First-principles data

When LaAuAl (Imm2) is calculated with r2SCAN, the Fermi-level density of states is 0.52 per eV per atom. When Ge1 Mn1 Ru2 (P4/mmm, #123) is calculated with r2SCAN, the Fermi-level density of states is 0.38 per eV per atom. When Ca2RhAg (Fm-3m) is calculated with r2SCAN, the Fermi-level density of states is 0.31 per eV per atom. We ran r2SCAN on YPd6As4 (P-6m2) and found that its Fermi-level density of states is 0.40 per eV per atom.